Q: What does r2SCAN give for orthorhombic Mo₃CrV₆ [Amm2, no. 38]?
A: The average distance from Mo to its 8 nearest neighbors is 2.611 Å.

Q: What does PBEsol give for Nb6MoW2Pt3 [Immm] (remark: doubtful: the cells may differ in a second way, such as a distortion that only some of them made, so their differences needn't come from the stated change)?
A: The average distance from Mo to its 8 nearest neighbors is 2.799 Å and the average distance from W to its 8 nearest neighbors is 2.763 Å.

Task: estimate the r2SCAN result for V6MoW3 [Amm2].
Answer: average distance from Mo to its 8 nearest neighbors 2.641 Å